DFT results

CCSD(T)//ωB97X-D3(BJ) gives the gas-phase dissociative electron attachment e⁻ + Fe(C4H6) → Fe⁻ + 1,3-C4H6 (ligand: butadiene) (remark: not checked against measurements) a thermochemical reaction threshold ΔE(0 K) of 1.00 eV.

rev-vdW-DF2 on r2SCAN+rVV10 geometries predicts that one CO molecule in low-density amorphous form of SiO2 (remark: not checked against measurements; the glass is a bond-switching model) has a median activation energy of permeability for 5 model cells (peak of the lowest-barrier path across the glass, gas-phase reference) of -0.05 eV and a median E_a for diffusion (highest transition state on the easiest route through the glass vs. the most stable site, n = 5 cells) of 0.24 eV.

r2SCAN+rVV10 predicts that AlN(10-10), with one F on each top Al and one H on each top N, after adsorbing 1.1 HF per nm² (cell area 0.93 nm²) has an average Bader charge on added F atoms coordinated to 1 H of -0.76 e and a mean F-H bond length for added F bonded to 1 H of 0.940 Å.

PBE0-D3(BJ) predicts that the gas-phase reaction Lu(NEtMe)3 → LuH(NEtMe)2 + MeN=CHMe (remark: not checked against measurements) has a ΔH(298 K) of reaction of 183.0 kJ mol⁻¹ and a ΔrS(298 K, 1 bar) of 197 J/(mol K).

r2SCAN ΔSCF on r2SCAN+rVV10 geometries predicts that a surface Ru atom (bonded to 4 H and 9 Ru; 0.1 Å above the adsorbate-free surface's top heavy atom) beside adsorbed atomic H on Ru(0001) with 1 ML of H in fcc sites (surface coverage 0.99 nm⁻²) has a Ru 3d5/2 binding energy (referenced to the Fermi level, calibrated to one measured line) of 279.99 eV, a ΔBE(Ru 3d5/2) vs. the substrate peak of -0.01 eV, an initial-state contribution to the substrate-referenced ruthenium 3d5/2 binding-energy shift of -0.11 eV and a Ru 3d5/2 final-state shift vs. the substrate line of 0.10 eV.

rev-vdW-DF2 predicts that an adsorbed Ir atom on I-covered Ir(111) (I coverage 2.9 nm⁻²) (A = 1.03 nm²) has a shortest bond from adsorbate Ir to surface Ir of 2.51 Å.

r2SCAN predicts that slip by 1/2[110] on the (001) plane in Pt in No. 225 (remark: not checked against measurements) has an unstable stacking energy, atoms relaxed only perpendicular to the fault plane of 471 mJ/m², a position of the unstable stacking fault as a fraction of the slip vector (normal relaxation only) of 0.4 and an ideal shear strength (atoms relaxed only normal to the slip plane) of 8.32 GPa.

HSE06 gives a Sn substitutional on Zn (Sn_Zn) in ZnTe in No. 216 a q_max (stable charge states) of 2 e and a lowest stable charge state of 0.00 e.

r2SCAN+rVV10 predicts that a substrate-free Hf0.5Zr0.5O2 film 6 cation layers thick, cut parallel to the (001) plane of the monoclinic P21/c crystal (alternating Hf/Zr planes, 2 extra O in peroxide form per face per 27 Å² cell) (remark: not checked against measurements) has a percent change in the distance between cation planes 1 and 2 with respect to the bulk (counting from the side with the higher vacuum level) of 1.3 %, a percent change in the distance between cation planes 2 and 3 with respect to the bulk (counting from the side with the higher vacuum level) of 1.2 %, a percent change in the distance between cation planes 3 and 4 with respect to the bulk (counting from the side with the higher vacuum level) of 1.1 %, a percent change in the distance between cation planes 4 and 5 with respect to the bulk (counting from the side with the higher vacuum level) of 1.3 % and a percent change in the distance between cation planes 5 and 6 with respect to the bulk (counting from the side with the higher vacuum level) of 0.9 %.

ωB97M-V/SMD//B3LYP-D4 predicts that the first intermediate in the aqueous cleavage of the Si-Si bond of Si(SiH3)(OH)2-SiH3 (a cluster model of silicon) by OH⁻ (3 further explicit waters, etchant at 1 mol/L, associative path; at this point: adduct) has a Si-Si Wiberg bond order (bond to the leaving group) of 0.74, an IAO charge on the central Si atom of 1.23 e and an IAO charge q(Si) of the leaving atom of 0.12 e.

r2SCAN gives O interstitial in low-density amorphous InGaZnO4 (5.24 g/cm³) (peroxo site (q = 0 geometry), O(1)–In 2.18/2.21 Å, O(2)–Ga 1.96 Å, O(2)–In 2.22 Å, E_F = E_CBM, vs. ½O2) (remark: a learned potential made the glass; not checked against measurements, and a related check on crystals missed; a single hole may be bound too weakly; one site in one model; a lower form of another sort isn't counted) a formation energy in charge state -1 of -0.50 eV.

ωB97M-V/SMD//B3LYP-D4 with no outer waters gives the aqueous [FeCl(OH)(H2O)4]⁺ ion (octahedral coordination, spin sextet) a Fe IAO atomic charge of 1.83 e, a Cl ligand charge (IAO) of -0.67 e, a mean IAO partial charge on the H₂O ligands of 0.10 e, an IAO partial charge of the OH ligand of -0.58 e, a most positive IAO partial charge among the hydrogen atoms of 0.441 e and an atomic spin population of iron of 4.26.

rev-vdW-DF2 gives Cp-covered Al/Ir-terminated IrAl(110) (A = 1.02 nm²) (remark: not checked against measurements; a forced packing, past saturation) an adlayer formation energy per adsorbate at 4.9/nm², with gaseous CH4 and H2 as reference states of 5.94 eV.

r2SCAN+rVV10 gives the etch step Cl2(g) → 2 Cl (each on 3 Pd) (Cl2 breaking its Cl-Cl bond) on clean (111) surface of palladium (cell area 1.05 nm²) (remark: r2SCAN+rVV10's magnetism here may be an artefact) a zero-point contribution to the reaction energy, referenced to the separated reactants and taken to the product of 0.02 eV.

scalar-relativistic r2SCAN gives a pair of neutral C and Ca atoms in vacuum (lowest-lying state found, classical elastic scattering, repulsive part of the interaction, vs. relative kinetic energy) (remark: not checked against measurements) a transport cross section at 100 eV of 1.96 Å², a transport cross section at 300 eV of 1.11 Å², a transport cross section at 1000 eV of 0.461 Å² and a transport cross section at 3000 eV of 0.179 Å².

r2SCAN+rVV10 predicts that a substrate-free HfO2 film 8 cation layers thick, cut parallel to the (110) plane of the monoclinic P21/c crystal (surface substitution 3 O → 2 N, coverage 1 per 38 Å² on each side) (remark: not checked against measurements) has a deviation of the cation interplanar spacing d_1,2 from its bulk value (planes indexed from the surface, averaged over the two film surfaces) of -10.2 %, a deviation of the cation interplanar spacing d_2,3 from its bulk value (planes indexed from the surface, averaged over the two film surfaces) of 1.4 %, a deviation of the cation interplanar spacing d_3,4 from its bulk value (planes indexed from the surface, averaged over the two film surfaces) of -1.4 % and a deviation of the cation interplanar spacing d_4,5 from its bulk value (planes indexed from the surface, averaged over the two film surfaces) of 1.4 %.